Calculations on a Ga atom (bonded to 4 O; 3.03 Å from the defect) at an O vacancy holding one H (charge -1; as H on metal; the missing O was bonded to 2 In and 1 Ga; nearest metals Ga at 1.8 Å, In at 2.2 Å, Zn at 2.7 Å, Ga at 3.0 Å and In at 3.2 Å) in amorphous InGaZnO4 of low density (4.75 g/cm³) with LAK on r2SCAN geometries (remark: such values missed their lab check; a learned potential made the glass; it may ionize in a larger cell; metals trap two of the electrons, and in HSE06 such forms are almost never as stable as charge +1) yield a C_Q(⁷¹Ga) of 15.3 MHz.